With r²SCAN, we obtain for Au6ScZr (space group Pmm2, #25) a states at the Fermi level per eV per atom of its element (Sc 3d) of 0.56, a states at the Fermi level per eV per atom of its element (Zr 4d) of 0.97 and a states at the Fermi level per eV per atom of its element (Au 5d) of 0.066. Calculations on InKO6Te2 (space group Pnma, #62) with r²SCAN yield a formation energy of -1.49 eV/atom. Calculations on Bi2SbSc4Te (space group P2/m, #10) with r²SCAN+rVV10 yield a nearest neighbours (Sc–Sb) of 2.93 Å, a nearest neighbours (Sc–Bi) of 2.95 Å and a nearest neighbours (Sc–Te) of 2.97 Å. With HSE, we obtain for NiTi4O4(PO4)4 (space group P21/c) a theoretical band gap of 2.48 eV.